Crystal  Space group  Functional  Transverse speed of sound in a polycrystal [km/s]  Elastic Debye temperature [K]
Ba3MnSb2O6  P-3m1  r²SCAN  2.694  343.4
La8Bi2As3PTe2  C2/m  HSE06  2.380  248.3
barium magnesium zinc germanide Ba2MgZnGe2  C2/m  SevenNet-0 (machine-learned potential)  1.634  175.6
SrCaPt2Al6  Amm2  PET-OMAD-S (machine-learned potential)  2.369  291.1
Ag2AlGaTe4  Pc  PET-OMat-S (machine-learned potential)  1.562  164.6
intermetallic HfZr2Ti3Sn3  Amm2  MACE-MPA-0 (machine-learned potential)  2.474  300.5
MnFe6Ge6  P6/mmm  PBEsol  3.147  447.7
intermetallic AgAu4In  C2  SevenNet-l3i5 (machine-learned potential)  0.809  103.4